{"formula": "an O vacancy near the interface of amorphous Al2O3 on β-Ga2O3(-201)", "case": "3.1 Å into the amorphous Al2O3 from interface 1", "xc": "r2SCAN", "remark": "one site in one model; one charge is only metastable; a lower structure may be missing; the same calculation in HSE06 missed its lab check", "transition level above valence band of β-Ga2O3 (+2/+1) [eV]": 4.22, "transition level above valence band of β-Ga2O3 (+2/0) [eV]": 3.85}
{"formula": "an O vacancy near the interface of amorphous SiO2 on β-Ga2O3(-201)", "case": "1.0 Å into the β-Ga2O3 from interface 1, at a site bonded to 3 Ga + 1 Si", "xc": "HSE06", "remark": "one site in one model; a metastable level; not converged with the cell's size; this method missed its lab check", "transition level above valence band of β-Ga2O3 (+2/+1) [eV]": 3.92, "transition level below conduction band of β-Ga2O3 (+2/+1) [eV]": 0.27, "transition level above valence band of amorphous SiO2 (+2/+1) [eV]": 4.78, "transition level below conduction band of amorphous SiO2 (+2/+1) [eV]": 2.69}